We ran r2SCAN meta-GGA on SrLi6ON2 [P-6m2, #187] and found that its computed energy band gap is 2.28 eV.